Computed values

According to DD-r2SCAN + one-dimensional multiphonon theory with HSE06 coupling, an osmium-for-indium substitution (Os_In) in c-indium(III) oxide (In site type: 6 × O at mean 2.19 Å, spin polarization 2 μB at q = +3 and 3 μB at q = +2, metastable minimum used for q = +2) (remark: from an extrapolated curve; other routes probably dominate; such values missed their lab check badly, and real capture can be far faster) has a direct nonradiative multiphonon electron capture cross section at T = 300 K, initial charge state +3 of 2.1e-20 cm².
At the r2SCAN + one-dimensional multiphonon theory with HSE06 coupling level, Sn on Si's site next to Zn on Si's site in diamond cubic Si (space group Fd-3m) (net spin 1 μB at charge -1 and 0 μB at charge -2) (remark: such values missed their lab check badly, and real capture can be far faster) shows a direct nonradiative multiphonon electron capture cross section at T = 300 K, initial charge state -1 of 4.4e-18 cm².
According to r2SCAN + one-dimensional multiphonon theory with HSE06 coupling, the vacancy–titanium complex (Va_Si–Ti_Si) in 4H-silicon carbide (hexagonal and quasi-cubic Si sites, net spin 2 μB at charge 0 and 3 μB at charge -1, metastable configuration at charge 0) (remark: the same atoms are lower as another defect; may be a broken-symmetry spin state; the spin is unsure; the pair isn't bound at some charges; other routes probably dominate; such values missed their lab check badly, and real capture can be far faster) has a hole-capture cross section of the -1 charge state at 300 K, direct multiphonon process of 1.5e-16 cm².
According to HISS + one-dimensional multiphonon theory with HSE06 coupling, interstitial hydrogen (H_i) in zircon-type ZrSiO4 (spin-polarized, total moment 0 μB at charge state +1 and 1 μB at charge state 0) (remark: one charge is never the lowest (negative U); from an extrapolated curve; near or past the s-wave limit, so it only shows fast capture; such values missed their lab check badly, and real capture can be far faster) has a direct nonradiative multiphonon electron capture cross section at T = 300 K, initial charge state +1 of 7.5e-14 cm².
According to HISS + one-dimensional multiphonon theory with HSE06 coupling, the vacancy–magnesium complex (Va_N–Mg_Ga) in wurtzite gallium(III) nitride (spin-polarized, total moment 0 μB at charge state +2 and 1 μB at charge state +1) (remark: one charge is never the lowest (negative U); from an extrapolated curve; other routes probably dominate; such values missed their lab check badly, and real capture can be far faster) has a direct nonradiative multiphonon electron capture cross section at T = 300 K, initial charge state +2 of 8.9e-21 cm².
At the r2SCAN + one-dimensional multiphonon theory with HSE06 coupling level, a vanadium-for-gallium substitution in beta-gallium(III) oxide (space group C2/m) (6-coordinate Ga site, mean Ga–O bond length 2.00 Å, spin-only moments 1 μB (charge +1) and 2 μB (charge 0)) (remark: from an extrapolated curve; other routes probably dominate; depends on where the coupling is taken; such values missed their lab check badly, and real capture can be far faster) shows a direct nonradiative multiphonon electron capture cross section at T = 300 K, initial charge state +1 of 3.7e-21 cm².
According to HSE06 + one-dimensional multiphonon theory, a vanadium-for-zirconium substitution in monoclinic zirconium dioxide (spin-polarized, total moment 0 μB at charge state +1 and 1 μB at charge state 0) (remark: from an extrapolated curve; other routes probably dominate; such values missed their lab check badly, and real capture can be far faster) has a direct nonradiative multiphonon electron capture cross section at T = 300 K, initial charge state +1 of 2.3e-24 cm², a direct nonradiative multiphonon electron capture cross section at T = 450 K, initial charge state +1 of 2.4e-23 cm², a direct multiphonon electron capture coefficient at 300 K for the defect in charge state +1 of 1.5e-17 cm³/s and an apparent activation energy for thermally activated electron capture, from σn(T) near 300 K, capture at charge +1 of 0.12 eV.
At the DD-r2SCAN + one-dimensional multiphonon theory with HSE06 coupling level, N on O's site next to interstitial H in α-quartz SiO2 (space group P3221) (net spin 1 μB at charge +1 and 0 μB at charge 0) (remark: such values missed their lab check badly, and real capture can be far faster) shows a hole-capture cross section of the 0 charge state at 300 K, direct multiphonon process of 2.6e-19 cm².
According to DD-r2SCAN + one-dimensional multiphonon theory with HSE06 coupling, an indium-on-phosphorus antisite (In_P) in cubic indium(III) phosphide (space group F-43m) (spin-polarized, total moment 3 μB at charge state +1 and 2 μB at charge state 0) (remark: such values missed their lab check badly, and real capture can be far faster) has a hole-capture cross section of the 0 charge state at 300 K, direct multiphonon process of 9.4e-18 cm².
According to HISS + one-dimensional multiphonon theory with HSE06 coupling, the nitrogen–magnesium complex (N_O–Mg_Zn) in InGaZnO4 (IGZO) (space group P2/m) (cation-ordered structure, O site coordinated by 2 Ga + 2 Zn, average distance 1.99 Å, total magnetic moment 2 μB for q = +3 and 1 μB for q = +2, metastable configuration for q = +3) (remark: one charge is never the lowest (negative U); the pair isn't bound at some charges; the repulsion is overstated; such values missed their lab check badly, and real capture can be far faster) has a hole-capture cross section of the +2 charge state at 300 K, direct multiphonon process of 7.1e-23 cm².
At the r2SCAN + one-dimensional multiphonon theory with HSE06 coupling level, Mg on Hf's site next to a vacancy of O in monoclinic HfO2 (space group P21/c) (on the O site with 3 Hf neighbours at a mean 2.08 Å, net spin 0 μB at charge 0 and 1 μB at charge -1, in a metastable form at charge 0) (remark: such values missed their lab check badly, and real capture can be far faster) shows a direct nonradiative multiphonon electron capture cross section at T = 300 K, initial charge state 0 of 2.3e-15 cm².
According to r2SCAN + one-dimensional multiphonon theory with HSE06 coupling, a nitrogen-for-oxygen substitution (N_O) in HfSiO4 (hafnium orthosilicate) (space group I4_1/amd) (N↑ − N↓ equivalent to 1 μB at q = +2 and 0 μB at q = +1, higher-lying local minimum at q = +2) (remark: one charge is never the lowest (negative U); the same atoms are lower as another defect; the spin is unsure; from an extrapolated curve; such values missed their lab check badly, and real capture can be far faster) has a hole-capture cross section of the +1 charge state at 300 K, direct multiphonon process of 1.1e-21 cm².
According to HISS + one-dimensional multiphonon theory with HSE06 coupling, Re on Ga's site in zinc-blende GaP (space group F-43m) (net spin 1 μB at charge +1 and 0 μB at charge 0) (remark: from an extrapolated curve; other routes probably dominate; such values missed their lab check badly, and real capture can be far faster) has a hole-capture cross section of the 0 charge state at 300 K, direct multiphonon process of 4e-22 cm².
At the HISS + one-dimensional multiphonon theory with HSE06 coupling level, a nitrogen-for-oxygen substitution (N_O) in anatase titania (N↑ − N↓ equivalent to 2 μB at q = +3 and 1 μB at q = +2, higher-lying local minimum at q = +3) (remark: one charge is never the lowest (negative U); a lower electronic state was found; one vibration describes it poorly; the host also self-traps holes; such values missed their lab check badly, and real capture can be far faster) shows a hole-capture cross section of the +2 charge state at 300 K, direct multiphonon process of 4.2e-17 cm².
At the r2SCAN + one-dimensional multiphonon theory with HSE06 coupling level, an oxygen-on-nitrogen antisite (O_N) in Si2N2O (disilicon dinitride oxide) (space group Cmc2_1) (N↑ − N↓ equivalent to 1 μB at q = 0 and 0 μB at q = -1, higher-lying local minimum at q = -1) (remark: one charge is never the lowest (negative U); such values missed their lab check badly, and real capture can be far faster) shows a direct nonradiative multiphonon electron capture cross section at T = 300 K, initial charge state 0 of 3.2e-14 cm².
According to HSE06 + one-dimensional multiphonon theory, the vacancy–zinc complex (Va_Al–Zn_Al) in 2H-aluminum nitride (spin-polarized, total moment 3 μB at charge state +1 and 2 μB at charge state 0) (remark: the same atoms are lower as another defect; the spin is unsure; may be a broken-symmetry spin state; near or past the s-wave limit, so it only shows fast capture; such values missed their lab check badly, and real capture can be far faster) has a hole-capture cross section of the 0 charge state at 300 K, direct multiphonon process of 5.4e-14 cm², a hole-capture cross section of the 0 charge state at 150 K, direct multiphonon process of 8.2e-14 cm², a hole-capture cross section of the 0 charge state at 450 K, direct multiphonon process of 4e-14 cm², a hole capture coefficient Cp at 300 K by direct multiphonon capture, initial charge state 0 of 5e-07 cm³/s and an activation energy of the hole capture cross section near 300 K for charge state 0 of -0.02 eV.
At the HISS + one-dimensional multiphonon theory with HSE06 coupling level, the vacancy–arsenic complex (Va_Ga–As_Ga) in zinc-blende gallium(III) arsenide (space group F-43m) (spin-polarized, total moment 2 μB at charge state +1 and 1 μB at charge state 0) (remark: the same atoms are lower as another defect; the spin is unsure; from an extrapolated curve; near or past the s-wave limit, so it only shows fast capture; such values missed their lab check badly, and real capture can be far faster) shows a hole-capture cross section of the 0 charge state at 300 K, direct multiphonon process of 9.5e-14 cm².
According to DD-r2SCAN + one-dimensional multiphonon theory with HSE06 coupling, Cu on Al's site in rhombohedral LaAlO3 (space group R-3c) (net spin 1 μB at charge -1 and 0 μB at charge -2) (remark: such values missed their lab check badly, and real capture can be far faster) has a direct nonradiative multiphonon electron capture cross section at T = 300 K, initial charge state -1 of 5.1e-17 cm².
At the DD-r2SCAN + one-dimensional multiphonon theory with HSE06 coupling level, a vanadium-for-boron substitution in cubic boron nitride (spin-polarized, total moment 1 μB at charge state +1 and 2 μB at charge state 0) (remark: other routes probably dominate; depends on where the coupling is taken; such values missed their lab check badly, and real capture can be far faster) shows a hole-capture cross section of the 0 charge state at 300 K, direct multiphonon process of 2.1e-24 cm².
At the r2SCAN + one-dimensional multiphonon theory with HSE06 coupling level, a rhenium-for-magnesium substitution (Re_Mg) in periclase (magnesia) (spin-polarized, total moment 3 μB at charge state +2 and 2 μB at charge state +1) (remark: from an extrapolated curve; other routes probably dominate; such values missed their lab check badly, and real capture can be far faster) shows a direct nonradiative multiphonon electron capture cross section at T = 300 K, initial charge state +2 of 7.8e-24 cm².
According to r2SCAN + one-dimensional multiphonon theory with HSE06 coupling, interstitial platinum (Pt_i) in α-aluminum oxide (space group R-3c) (N↑ − N↓ equivalent to 1 μB at q = -1 and 0 μB at q = -2, higher-lying local minimum at q = -2) (remark: one charge is never the lowest (negative U); depends on where the coupling is taken; such values missed their lab check badly, and real capture can be far faster) has a direct nonradiative multiphonon electron capture cross section at T = 300 K, initial charge state -1 of 5.4e-16 cm².
At the r2SCAN + one-dimensional multiphonon theory with HSE06 coupling level, an iron-for-zinc substitution (Fe_Zn) in zinc-blende ZnSe (spin-polarized, total moment 5 μB at charge state +1 and 4 μB at charge state 0) (remark: such values missed their lab check badly, and real capture can be far faster) shows a hole-capture cross section of the 0 charge state at 300 K, direct multiphonon process of 1.7e-16 cm².
According to DD-r2SCAN + one-dimensional multiphonon theory with HSE06 coupling, an arsenic-on-gallium antisite (As_Ga) in CuAu-type As2GaIn (spin-polarized, total moment 1 μB at charge state +1 and 0 μB at charge state 0) (remark: such values missed their lab check badly, and real capture can be far faster) has a direct nonradiative multiphonon electron capture cross section at T = 300 K, initial charge state +1 of 1e-13 cm².
According to HSE06 + one-dimensional multiphonon theory, a carbon-for-oxygen substitution (C_O) in zincite (zinc(II) oxide) (spin-polarized, total moment 0 μB at charge state +4 and 1 μB at charge state +3) (remark: the same atoms are lower as another defect; one charge is never the lowest (negative U); an unsure charge correction; from an extrapolated curve; near or past the s-wave limit, so it only shows fast capture; such values missed their lab check badly, and real capture can be far faster) has a direct nonradiative multiphonon electron capture cross section at T = 300 K, initial charge state +4 of 1.2e-11 cm², a direct nonradiative multiphonon electron capture cross section at T = 150 K, initial charge state +4 of 2.8e-11 cm², a direct nonradiative multiphonon electron capture cross section at T = 450 K, initial charge state +4 of 7e-12 cm², a direct multiphonon electron capture coefficient at 300 K for the defect in charge state +4 of 0.00029 cm³/s and an apparent activation energy for thermally activated electron capture, from σn(T) near 300 K, capture at charge +4 of -0.03 eV.
According to r2SCAN + one-dimensional multiphonon theory with HSE06 coupling, a carbon-for-lanthanum substitution (C_La) in hexagonal lanthana (space group P-3m1) (N↑ − N↓ equivalent to 0 μB at q = -1 and 1 μB at q = -2, higher-lying local minimum at q = -1) (remark: it has rearranged away from the named sites; one charge is never the lowest (negative U); the same atoms are lower as another defect; from an extrapolated curve; such values missed their lab check badly, and real capture can be far faster) has a direct nonradiative multiphonon electron capture cross section at T = 300 K, initial charge state -1 of 4.2e-16 cm².
At the r2SCAN + one-dimensional multiphonon theory with HSE06 coupling level, Si on Y's site in cubic Y2O3 (space group Ia-3) (on the Y site with 6 O neighbours at a mean 2.28 Å, net spin 1 μB at charge +2 and 0 μB at charge +1) (remark: the host also self-traps holes; from an extrapolated curve; such values missed their lab check badly, and real capture can be far faster) shows a hole-capture cross section of the +1 charge state at 300 K, direct multiphonon process of 2.8e-22 cm².
At the HSE06 + one-dimensional multiphonon theory level, Ge on B's site in cubic BAs (space group F-43m) (net spin 0 μB at charge +1 and 1 μB at charge 0) (remark: other routes probably dominate; such values missed their lab check badly, and real capture can be far faster) shows a direct nonradiative multiphonon electron capture cross section at T = 300 K, initial charge state +1 of 9.9e-15 cm², a direct nonradiative multiphonon electron capture cross section at T = 150 K, initial charge state +1 of 2.2e-14 cm², a direct nonradiative multiphonon electron capture cross section at T = 450 K, initial charge state +1 of 6e-15 cm², a direct multiphonon electron capture coefficient at 300 K for the defect in charge state +1 of 2e-07 cm³/s and an apparent activation energy for thermally activated electron capture, from σn(T) near 300 K, capture at charge +1 of -0.03 eV.
According to r2SCAN + one-dimensional multiphonon theory with HSE06 coupling, the vacancy–carbon complex (Va_N–C_Si) in beta-silicon nitride (N site type: 3 × Si at mean 1.73 Å, spin polarization 1 μB at q = 0 and 0 μB at q = -1, metastable minimum used for q = -1) (remark: other routes probably dominate; such values missed their lab check badly, and real capture can be far faster) has a hole-capture cross section of the -1 charge state at 300 K, direct multiphonon process of 8.2e-19 cm².
According to r2SCAN + one-dimensional multiphonon theory with HSE06 coupling, Ir on Ti's site in tetragonal SrTiO3 (space group I4/mcm) (net spin 3 μB at charge +2 and 2 μB at charge +1) (remark: the carrier changes its orbital on the way; depends on the cell's size; may include a distortion of the host itself; from an extrapolated curve; other routes probably dominate; such values missed their lab check badly, and real capture can be far faster) has a direct nonradiative multiphonon electron capture cross section at T = 300 K, initial charge state +2 of 9e-17 cm².
At the HISS + one-dimensional multiphonon theory with HSE06 coupling level, a vacant tellurium site (Va_Te) in zinc-blende ZnTe (spin-polarized, total moment 1 μB at charge state +1 and 0 μB at charge state 0) (remark: one charge is never the lowest (negative U); one vibration describes it poorly; from an extrapolated curve; such values missed their lab check badly, and real capture can be far faster) shows a hole-capture cross section of the 0 charge state at 300 K, direct multiphonon process of 1.2e-14 cm².
At the HISS + one-dimensional multiphonon theory with HSE06 coupling level, a boron-for-beryllium substitution (B_Be) in wurtzite beryllia (N↑ − N↓ equivalent to 1 μB at q = -2 and 0 μB at q = -3, higher-lying local minimum at q = -3) (remark: it has rearranged away from the named sites; one charge is never the lowest (negative U); the repulsion is overstated; depends on where the coupling is taken; such values missed their lab check badly, and real capture can be far faster) shows a direct nonradiative multiphonon electron capture cross section at T = 300 K, initial charge state -2 of 1.3e-20 cm².
According to r2SCAN + one-dimensional multiphonon theory with HSE06 coupling, a zinc-for-tin substitution (Zn_Sn) in cassiterite (stannic oxide) (spin-polarized, total moment 1 μB at charge state -1 and 0 μB at charge state -2) (remark: other routes probably dominate; depends on where the coupling is taken; such values missed their lab check badly, and real capture can be far faster) has a direct nonradiative multiphonon electron capture cross section at T = 300 K, initial charge state -1 of 1.5e-22 cm².